## YLaSiO4Te (#57), H(i) center
the study of a defect (r2SCAN, against HSE06's band edges) results
defect's formation energy in mid-gap, under the growth that favours it: 1.75 eV

## BeAl2O4 (beryllium aluminum oxide) (#227), F(i) center
the study of a defect (r2SCAN, against HSE06's band edges) results
defect's formation energy in mid-gap, under the growth that favours it: 4.14 eV
mid-gap cost of interstitial F from its element: 1.19 eV

## In4Mg3Se9 (#5), As(Se) center
the study of a defect (r2SCAN+rVV10, against HSE06's band edges) results
defect's formation energy in mid-gap, under the growth that favours it: 1.24 eV

## SiSe (silicon monoselenide) (#36), H(i) center
the study of a defect (r2SCAN+rVV10, against HSE06's band edges) results
defect's formation energy in mid-gap, under the growth that favours it: 1.58 eV

## WLiO2 (#2), H(i) center
the study of a defect (r2SCAN, against HSE06's band edges) results
defect's formation energy in mid-gap, under the growth that favours it: 3.18 eV

## K3Ca12Bi4Se3Br9 (Pm-3n), Na on Ca's site
the study of a defect (r2SCAN, against HSE06's band edges, with one trapped carrier's self-interaction removed) results
defect's formation energy in mid-gap, under the growth that favours it: 0.30 eV

## ordered Mg0.5Cd0.25Zn0.25S (#31), P(S) center
the study of a defect (r2SCAN, against HSE06's band edges) results
defect's formation energy in mid-gap, under the growth that favours it: 1.57 eV

## Al2Ba2S5 (#15), Fe(Al) center
the study of a defect (r2SCAN, against HSE06's band edges) results
defect's formation energy in mid-gap, under the growth that favours it: 0.18 eV

## GeNb2O6 (#9), N(O) center
the study of a defect (r2SCAN, against HSE06's band edges, with one trapped carrier's self-interaction removed) results
defect's formation energy in mid-gap, under the growth that favours it: 2.00 eV

## In2Ga7AlAs10 (P1), Zn on Ga's site
the study of a defect (r2SCAN+rVV10, against HSE06's band edges) results
defect's formation energy in mid-gap, under the growth that favours it: -0.20 eV

## La2Mo3O12 (lanthanum(III) molybdate) (#15), Cu(i) center
the study of a defect (r2SCAN, against HSE06's band edges) results
defect's formation energy in mid-gap, under the growth that favours it: -0.03 eV
mid-gap cost of interstitial Cu from its element: -0.03 eV

## Pb2Ti4O9F2 (C2/m), Al on Ti's site
the study of a defect (r2SCAN, against HSE06's band edges, with one trapped carrier's self-interaction removed) results
defect's formation energy in mid-gap, under the growth that favours it: 0.27 eV
peak energy of the acceptor's emission: 1.91 eV

## WTeSe (#62), H(i) center
the study of a defect (r2SCAN+rVV10, against HSE06's band edges) results
defect's formation energy in mid-gap, under the growth that favours it: 1.30 eV

## ordered CuGa0.5Al0.5Te2 (#82), H(i) center
the study of a defect (r2SCAN, against HSE06's band edges) results
defect's formation energy in mid-gap, under the growth that favours it: 1.83 eV

## WAcO4Cl (#12), V(Cl) center
the study of a defect (r2SCAN, against HSE06's band edges) results
defect's formation energy in mid-gap, under the growth that favours it: 0.61 eV

## Ba3SiTe5 (#130), H(i) center
the study of a defect (r2SCAN, against HSE06's band edges) results
defect's formation energy in mid-gap, under the growth that favours it: 1.19 eV